A (10-10) film of MgIn2As2 (about 10 Å thick (on the ordered crystal's own axes)) was studied in HSE06, where its work function φ equals 5.07 eV.
A (001)-oriented film of Cu<sub>3</sub>Sn (about 10 Å thick) was studied in HSE06, where its work function φ equals 4.37 eV.
a (100)-oriented tetragonal Mg<sub>2</sub>Ir<sub>2</sub>Si surface (P4/mbm, #127) (12.2 Å film) was studied in r2SCAN, where its work function φ equals 4.05 eV.
a (11-20)-oriented rhombohedral Sc<sub>5</sub>C surface (R-3m, #166) (8.1 Å film) was studied in r2SCAN, where its work function φ equals 3.10 eV.
a (100)-oriented tetragonal BaCuSn surface (P4/nmm, #129) (11.7 Å film) was studied in r2SCAN, where its work function φ equals 2.85 eV.
Within r2SCAN+rVV10, the (100) surface of Ti3Ga (Pmmn) (4.6 Å film) is found to have a work function φ of 4.51 eV.
Within MS-PBEl, a (101) film of PtGaSi (about 10 Å thick (on the ordered crystal's own axes), with Sn for the outermost Ga) is found to have a work function φ of 4.37 eV.
Within r2SCAN, a (100)-oriented tetragonal MgPtIn<sub>4</sub> surface (I4/mcm, #140) (6.9 Å film) is found to have a work function φ of 4.02 eV.
The (11-20) surface of PtNiF2 (R-3m) (8.4 Å film) was studied in HSE06 (remark: doubtful), where its work function φ equals 4.39 eV.
Within r2SCAN, a (111)-oriented cubic Mg<sub>2</sub>Sc<sub>6</sub>O surface (Fm-3m, #225) (15.6 Å film) is found to have a work function φ of 3.90 eV.
a (101)-oriented tetragonal Nb<sub>5</sub>S<sub>4</sub> surface (I4/m, #87) (9.3 Å film) was studied in r2SCAN, where its work function φ equals 3.67 eV.
A (110)-oriented film of Ca<sub>3</sub>Pd<sub>2</sub>Au (about 7 Å thick) was studied in PBEsol, where its work function φ equals 3.20 eV.